Computed values

Q: What does DFT (PBEsol) give for Sc4In2AlGa3N10 [Cm] (remark: doubtful)?
A: The electron effective mass m* is 0.37 mₑ.

Task: estimate the DFT (PBE) result for a neutral missing hydrogen atom (site 3 of 4) in CaMgH4 [P21/m] (calculated in a cell of 24 atoms).
Answer: total spin magnetic moment of the cell 1 μ_B and maximum spin magnetic moment on a single atom 0.056 μ_B

Task: estimate the DFT (LDA) result for the (010) surface of arsenopyrite-type FeSbS (8.8 Å thick film) (remark: doubtful: it includes the strain energy of another functional's geometry).
Answer: E_surf 1.54 J/m²

Task: estimate the DFT (PBEsol) result for Zn3Cd2S4Se [Cm].
Answer: electron effective mass m* 0.13 mₑ